Crystal, Symmetry, Method, Result
barium aluminum sulfide, P4/nbm, r2SCAN+rVV10, electron mass m* in the basal (ab) plane 0.89 m_0; electron effective mass along the c axis 0.50 m_0
C4H9CuNO3, P21/c, r2SCAN+rVV10, effective electron mass at 3° to the c direction 22 m_0